{"compound": "cubic NaBr (100)/orthorhombic Ag2GeS3 (110) interface", "method": "r2SCAN+rVV10 with HSE06 band edges", "valence band discontinuity ΔEv (positive if higher in NaBr) [eV]": -1.41, "conduction band discontinuity ΔEc (positive if higher in NaBr) [eV]": 2.31}
{"compound": "2D heterostructure PtSSe/phosphorene", "method": "r2SCAN+rVV10", "E_bind [meV/Å²]": 17.8, "interlayer separation [Å]": 3.43, "interface dipole (ID) [eV]": 0.0172}
{"compound": "Fm-3m BaSe(100) on F-43m ZnS(100)", "method": "r2SCAN+rVV10", "work of separation [J/m²]": 0.712, "shortest interfacial contact distance [Å]": 2.41, "dipole-induced potential shift at the interface [eV]": -1.61}
{"compound": "hexagonal MoS2 (0001)/cubic BaS (100) interface", "method": "r2SCAN+rVV10 with HSE06 band edges", "valence band discontinuity ΔEv (positive if higher in MoS2) [eV]": -0.177, "conduction band discontinuity ΔEc (positive if higher in MoS2) [eV]": -1.80}
{"compound": "Zn0.75Mg0.25Se/In0.125Al0.875P on GaAs0.6875P0.3125(110)", "method": "HSE06 with spin–orbit coupling", "valence band discontinuity ΔEv (positive if higher in Zn0.75Mg0.25Se) [eV]": -0.221, "theoretical Eg(Zn0.75Mg0.25Se) [eV]": 2.54, "theoretical Eg(In0.125Al0.875P) [eV]": 2.17}
{"compound": "junction between In0.1875Ga0.8125As0.625Sb0.375 and Al0.5Ga0.5As0.375Sb0.625, pseudomorphic on InP(001)", "method": "HSE06 with spin–orbit coupling", "conduction band discontinuity ΔEc (positive if higher in Al0.5Ga0.5As0.375Sb0.625) [eV]": 0.727, "valence band discontinuity ΔEv (positive if higher in In0.1875Ga0.8125As0.625Sb0.375) [eV]": 0.0643, "theoretical Eg(In0.1875Ga0.8125As0.625Sb0.375) [eV]": 0.552, "theoretical Eg(Al0.5Ga0.5As0.375Sb0.625) [eV]": 1.34}
{"compound": "cubic Xe (111)/rock-salt KF (100) interface", "method": "r2SCAN+rVV10 with HSE06 band edges", "valence band discontinuity ΔEv (positive if higher in Xe) [eV]": -0.272, "conduction band discontinuity ΔEc (positive if higher in Xe) [eV]": -1.70}
{"compound": "In3GaN4", "space_group": "Pmn21", "system": "(210) surface", "method": "r2SCAN", "ionization energy [eV]": 5.33}
{"compound": "MnTi3N4", "space_group": "Pm-3m", "system": "partner: MgO(001)", "method": "r2SCAN+rVV10", "interfacial adhesion work with MgO(001) computed using r2SCAN+rVV10 [J/m²]": 2.42, "wetting ratio Wad/2γ with MgO(001) (r²SCAN+rVV10)": 0.77}
{"compound": "junction between ZnxCd1−xSe (x = 0.4375) and Cd0.375Mg0.625S0.4375Se0.5625, pseudomorphic on InP(001)", "method": "HSE06 with spin–orbit coupling", "conduction band discontinuity ΔEc (positive if higher in Cd0.375Mg0.625S0.4375Se0.5625) [eV]": 0.499, "valence band discontinuity ΔEv (positive if higher in Zn0.4375Cd0.5625Se) [eV]": 0.660, "theoretical Eg(Zn0.4375Cd0.5625Se) [eV]": 1.68, "theoretical Eg(Cd0.375Mg0.625S0.4375Se0.5625) [eV]": 2.84}
{"compound": "Na2ZnSiS4", "space_group": "I-4, no. 82", "method": "r2SCAN", "clamped-ion permittivity ε∞ computed with the r2SCAN functional": 4.10}
{"compound": "Pa2HfSiN2", "space_group": "Pmmn, no. 59", "method": "r2SCAN", "magnetic moment per atom [μB per atom]": 0.00}
{"compound": "ZnTe/InAs0.5P0.5 on GaSb(110)", "method": "HSE06 with spin–orbit coupling", "valence band discontinuity ΔEv (positive if higher in ZnTe) [eV]": 0.00714, "theoretical Eg(ZnTe) [eV]": 1.95, "theoretical Eg(InAs0.5P0.5) [eV]": 0.526}
{"compound": "bcc Ta (110) deposited on tetragonal CuAl2 (110)", "method": "r2SCAN+rVV10", "work of separation [J/m²]": 3.82, "shortest interfacial contact distance [Å]": 2.67, "work function of Ta minus that of CuAl2 [eV]": 0.539}
{"compound": "interface between Sc (0001) and YF3 (111)", "method": "r2SCAN+rVV10 with HSE06 band edges", "barrier height ΦBn [eV]": 2.71}
{"compound": "Pb on InAs(110)", "method": "r2SCAN with HSE06 band edges", "remark": "this method failed a lab check: a barrier's change between two contacts on one III–V crystal; this method failed a lab check: a barrier's change between two nitrides or other such compounds on Si or Ge", "barrier height ΦBn [eV]": -0.198, "barrier height ΦBp [eV]": 0.447}